r²SCAN+rVV10 gives amorphous 81SiO2·10.1B2O3·8.9La2O3 (remark: a learned potential made the glass; this method failed its lab check; its conductivities tend to be low) a harmonic (Allen-Feldman) thermal conductivity at 600 K of 0.825 W m⁻¹ K⁻¹.